Simulation summary

Within r2SCAN+rVV10, a single platinum atom on free-standing graphene with a V2(555-777) defect (at its final position after adsorption) (remark: the spin state depends on the k-mesh) is found to have a Pt magnetic moment (Hirshfeld) of 0.21 μ_B and a total magnetization of 0.95 μ_B.